Simulation summary

## monoclinic MnNbS₅(100) slab (space group P2₁/m, No. 11), terminated by S over S, S and Nb
r²SCAN+rVV10 results
cleavage energy: 22.2 meV/Å²
isotropic surface stress f (tensile positive): 0.0 N/m

## CdI2-type vanadium(II) iodide(0001) slab (space group P3̄m1, No. 164), terminated by I over V
r²SCAN+U+rVV10 results
cleavage energy: 14.3 meV/Å²
isotropic surface stress f (tensile positive): 0.0 N/m

## V2S (space group P4/nmm), (001) surface, ending in S over V
r²SCAN+rVV10 results
cleavage energy: 36.6 meV/Å²
isotropic surface stress f (tensile positive): 0.1 N/m

## C28H28Br2Cd2N4O10 (space group P-1), (101) surface, ending in half a plane of H over H, O, H, half a plane of H and 2 H
r²SCAN+rVV10 results
cleavage energy: 20.0 meV/Å²
isotropic surface stress f (tensile positive): 0.2 N/m

## smirnite (Bi₂O₂(TeO₃)), (100) face, terminated by 2 O over Bi
r²SCAN+rVV10 results
cleavage energy: 39.7 meV/Å²
isotropic surface stress f (tensile positive): -0.2 N/m

## In3TeSe3 (space group R-3), (0001) surface, ending in 3 Se over 3 In
r²SCAN+rVV10 results
cleavage energy: 18.2 meV/Å²
isotropic surface stress f (tensile positive): 0.1 N/m

## 1T-ZrS2 (space group P-3m1), (0001) surface, ending in S over Zr
r²SCAN+rVV10 results
cleavage energy: 19.1 meV/Å²
isotropic surface stress f (tensile positive): -0.1 N/m

## monoclinic Ba₆IrO₂(100) slab (space group C2/c, No. 15), terminated by 2 Ba over Ba
r²SCAN+rVV10 results
cleavage energy: 28.3 meV/Å²
isotropic surface stress f (tensile positive): 0.1 N/m

## hexagonal TiS₂ (titanium disulphide) (space group P6₃/mmc, No. 194), (0001) face, terminated by S over Ti
r²SCAN+rVV10 results
cleavage energy: 14.5 meV/Å²
isotropic surface stress f (tensile positive): 0.0 N/m

## 2H-tungsten(IV) sulfide(0001) slab (space group P6₃/mmc, No. 194), terminated by S over W
r²SCAN+rVV10 results
cleavage energy: 24.1 meV/Å²
isotropic surface stress f (tensile positive): 0.0 N/m

## orthorhombic SnTe (tin monotelluride) (space group Pnma, No. 62), (100) face, terminated by Sn over Te
r²SCAN+rVV10 results
cleavage energy: 31.1 meV/Å²
isotropic surface stress f (tensile positive): -0.1 N/m

## monoclinic In₄(P₂S₆)₃(100) slab (space group P2₁/c, No. 14), terminated by 9 S over 3 P
r²SCAN+rVV10 results
cleavage energy: 16.8 meV/Å²
isotropic surface stress f (tensile positive): 0.0 N/m